Calculated properties

MnCo3Ni [R3m] by GGA-PBEsol => DOS within ~0.2 eV of E_F 1.327 states/eV per atom, spin polarisation near the Fermi level -24.18 %, maximum local spin moment 1.561 μB